r2SCAN meta-GGA run on tetragonal Bi2MgPt2Ti [I-42d, no. 122] finished: electrons per atom (filled shells, Bi 6p) = 3.8, band centre from the Fermi level (filled shells, Bi 6p) = -3.65 eV
r2SCAN meta-GGA run on SrPd9Ga2 [I41/amd] finished: electrons per atom (filled shells, Pd 4d) = 9.4, band centre from the Fermi level (filled shells, Pd 4d) = -2.62 eV, electrons per atom (filled shells, Ga 4s) = 1.2, band centre from the Fermi level (filled shells, Ga 4s) = -7.18 eV, electrons per atom (filled shells, Ga 4p) = 2.0, band centre from the Fermi level (filled shells, Ga 4p) = -3.80 eV
r2SCAN meta-GGA run on Ca6Mg3In [P21/m] finished: electrons per atom (filled shells, In 5s) = 1.7, band centre from the Fermi level (filled shells, In 5s) = -5.12 eV, electrons per atom (filled shells, In 5p) = 3.7, band centre from the Fermi level (filled shells, In 5p) = -1.15 eV
r2SCAN meta-GGA run on monoclinic GaSc6Zn3 [P21/m, no. 11] finished: electrons per atom (filled shells, Sc 3d) = 2.0, band centre from the Fermi level (filled shells, Sc 3d) = -1.41 eV, electrons per atom (filled shells, Zn 3d) = 9.9, band centre from the Fermi level (filled shells, Zn 3d) = -7.23 eV, electrons per atom (filled shells, Ga 4s) = 1.3, band centre from the Fermi level (filled shells, Ga 4s) = -6.57 eV
r2SCAN meta-GGA run on tetragonal Ge2IrRuSr [I-4m2, no. 119] finished: electrons per atom (filled shells, Ge 4p) = 2.9, band centre from the Fermi level (filled shells, Ge 4p) = -3.51 eV
r2SCAN+rVV10 run on KCdRuCl6 [P312] finished: electrons per atom (filled shells, Cl 3p) = 5.5, band centre from the valence band top (filled shells, Cl 3p) = -3.21 eV
r2SCAN meta-GGA run on WNi4Rh [C2/m] finished: electrons per atom (filled shells, W 5d) = 5.0, band centre from the Fermi level (filled shells, W 5d) = -3.61 eV, electrons per atom (filled shells, Ni 3d) = 8.8, band centre from the Fermi level (filled shells, Ni 3d) = -2.21 eV, electrons per atom (filled shells, Rh 4d) = 8.3, band centre from the Fermi level (filled shells, Rh 4d) = -3.50 eV
r2SCAN meta-GGA run on ScAuAl2 [Cmcm] finished: electrons per atom (filled shells, Sc 3d) = 1.9, band centre from the Fermi level (filled shells, Sc 3d) = -2.20 eV, electrons per atom (filled shells, Au 5d) = 9.5, band centre from the Fermi level (filled shells, Au 5d) = -6.37 eV, electrons per atom (filled shells, Al 3p) = 2.5, band centre from the Fermi level (filled shells, Al 3p) = -3.75 eV